We ran r2SCAN on LiMoO2(PO4) (P2_1/c, monoclinic) and found that its Mo 4d orbital occupancy per atom is 3.4, its Mo 4d-band center vs. VBM (occupied states) is -4.11 eV, its P 3p orbital occupancy per atom is 1.0, its P 3p-band center vs. VBM (occupied states) is -5.12 eV, its O 2p orbital occupancy per atom is 4.9 and its O 2p-band center vs. VBM (occupied states) is -2.61 eV.